DFT results

Crystal & Symmetry & System & Functional & Remark & Result \\
\hline
tetragonal Cs$_4$PtO$_4$ & I4/m, tetragonal & - & DFT-r2SCAN & - & density of states within about 0.2 eV of the Fermi level 1.005 states/eV per atom \\
tetragonal MoIr(110) slab & P4/mmm, tetragonal & d$_{slab}$ = 5.8 Å & r²SCAN+SOC & - & density of states within about 0.2 eV of the Fermi level 1.031 states/eV per atom \\
TaW5Mo6 & Immm & (001) surface, 6.7 Å film & DFT-r2SCAN & - & density of states within about 0.2 eV of the Fermi level 0.832 states/eV per atom \\
Pd3In2Sb & - & (110) film, about 12 Å thick (on the ordered crystal's own axes), with Tl for the outermost In & rVV10 & - & density of states within about 0.2 eV of the Fermi level 0.467 states/eV per atom \\
CoPdAu2Sn4 & C2/m & - & WC & - & density of states within about 0.2 eV of the Fermi level 0.546 states/eV per atom \\
Pt2Cu & - & (001) film, about 11 Å thick, with Al for the outermost Pt & DFT-HSE06 & - & density of states within about 0.2 eV of the Fermi level 0.429 states/eV per atom \\
cubic CaAg$_2$In(110) slab & Fm$\bar{3}$m, cubic & d$_{slab}$ = 4.9 Å & DFT-HSE06 & - & density of states within about 0.2 eV of the Fermi level 0.403 states/eV per atom \\
HfNb11 & Cmmm & (010) surface, 7.0 Å film & DFT-HSE06 & - & density of states within about 0.2 eV of the Fermi level 0.942 states/eV per atom \\
tetragonal TiVAl$_2$ & P4/mmm, tetragonal & - & DFT (LDA) & - & density of states within about 0.2 eV of the Fermi level 0.750 states/eV per atom; mean Fermi velocity 3.175 10⁵ m/s \\
cubic Y$_2$FeGa$_6$(111) slab & Fm$\bar{3}$m, cubic & d$_{slab}$ = 9.9 Å & DFT-PBEsol & - & density of states within about 0.2 eV of the Fermi level 0.532 states/eV per atom; largest spin moment on one atom 1.920 μB \\
MgScHf & - & (100)-oriented film, ≈8 Å thick, Mg → Zn substitution at the outermost Mg sites & DFT-HSE06 & - & density of states within about 0.2 eV of the Fermi level 0.782 states/eV per atom \\
WSi3C4 & Cm & - & SG4 & - & density of states within about 0.2 eV of the Fermi level 0.371 states/eV per atom \\
tetragonal TiTa$_2$(110) slab & I4/mmm, tetragonal & d$_{slab}$ = 7.0 Å & DFT-r2SCAN & - & density of states within about 0.2 eV of the Fermi level 1.570 states/eV per atom \\
Ta$_4$W & - & (100)-oriented film, ~7 Å thick ({210} of the parent cubic lattice), outermost Ta replaced by Mo & DFT-r2SCAN & - & density of states within about 0.2 eV of the Fermi level 0.863 states/eV per atom \\
trigonal Pt$_7$Au$_2$(0001) slab & P$\bar{3}$1m, trigonal & d$_{slab}$ = 6.9 Å & DFT-r2SCAN & - & density of states within about 0.2 eV of the Fermi level 1.647 states/eV per atom \\
hexagonal CrRu$_3$(11$\bar{2}$0) slab & P$\bar{6}$m2, hexagonal & d$_{slab}$ = 5.3 Å & DFT-r2SCAN & - & density of states within about 0.2 eV of the Fermi level 1.058 states/eV per atom \\
V2CAs2 & R-3m & - & r²SCAN+rVV10 & - & density of states within about 0.2 eV of the Fermi level 0.645 states/eV per atom \\
tetragonal Ca$_2$Pd$_2$Bi(100) slab & P4/mbm, tetragonal & d$_{slab}$ = 11.6 Å & rev-vdW-DF2 & doubtful & density of states within about 0.2 eV of the Fermi level 0.436 states/eV per atom \\
tetragonal Rh$_2$PdSi$_2$ & P4/mbm, tetragonal & - & HISS & - & density of states within about 0.2 eV of the Fermi level 0.278 states/eV per atom \\
cubic HfRhCuZn & F$\bar{4}$3m, cubic & - & DFT-PBEsol & - & density of states within about 0.2 eV of the Fermi level 0.647 states/eV per atom; mean Fermi velocity 4.663 10⁵ m/s; shear modulus (Hill average) 26.64 GPa; Young's modulus (Hill average) 75.90 GPa; elastic constant C11 180.2 GPa; elastic constant C12 162.0 GPa \\
orthorhombic Ta$_2$Rh$_3$(010) slab & Fdd2, orthorhombic & d$_{slab}$ = 9.8 Å & DFT (LDA) & - & density of states within about 0.2 eV of the Fermi level 0.952 states/eV per atom \\
MnPt$_2$Ni$_9$ & - & (0001)-oriented film, ~12 Å thick ({111} of the parent cubic lattice), outermost Ni replaced by Fe & DFT-PBEsol & - & density of states within about 0.2 eV of the Fermi level 1.179 states/eV per atom; spin polarisation near the Fermi level -39.83 %; largest spin moment on one atom 3.309 μB \\
tetragonal SrCaAg$_2$ & P4/mmm, tetragonal & - & HLE17 & - & density of states within about 0.2 eV of the Fermi level 0.878 states/eV per atom; mean Fermi velocity 4.293 10⁵ m/s \\
monoclinic Hf$_5$Se$_6$Te$_4$ & Cm, monoclinic & 2D slab, 1 monolayer & rVV10 & - & density of states within about 0.2 eV of the Fermi level 0.170 states/eV per atom \\